Q: What does r²SCAN give for tetragonal Al₇Ba₂Pd (space group P4̄m2, #115)?
A: The colour parameter L* is 81, the CIELAB a* is -1, the CIELAB b* is 1 and the CIE 1976 a,b chroma is 1.

Task: estimate the r2SCAN+rVV10 result for 4Ha-NbSe₂.
Answer: colour parameter L* 65, CIELAB a* -2, CIELAB b* -6 and CIE 1976 a,b chroma 6

Q: What does r²SCAN give for TiNbPt2 (space group P4/mmm)?
A: The colour parameter L* is 82, the CIELAB a* is 1, the CIELAB b* is 6 and the CIE 1976 a,b chroma is 6.

Q: What does r²SCAN give for hexagonal AsC₂GeSc₄ (space group P6̄m2, #187)?
A: The colour parameter L* is 79, the CIELAB a* is -4, the CIELAB b* is 7 and the CIE 1976 a,b chroma is 9.

Q: What does r2SCAN+rVV10 give for hexagonal InSe₆Ta₃ (space group P6₃/mcm, #193)?
A: The colour parameter L* is 64, the CIELAB a* is -2, the CIELAB b* is -2 and the CIE 1976 a,b chroma is 3.

Q: What does r²SCAN give for cubic RhTiZn₂ (space group F4̄3m, #216)?
A: The colour parameter L* is 78, the CIELAB a* is 2, the CIELAB b* is -3 and the CIE 1976 a,b chroma is 3.

Task: estimate the r²SCAN result for orthorhombic HfRu₆Ti₅ (space group Immm, #71).
Answer: colour parameter L* 81, CIELAB a* 0.00, CIELAB b* -1 and CIE 1976 a,b chroma 1

Q: What does r²SCAN give for Y2Ni3P (space group Fmmm)?
A: The colour parameter L* is 83, the CIELAB a* is 0.00, the CIELAB b* is 4 and the CIE 1976 a,b chroma is 4.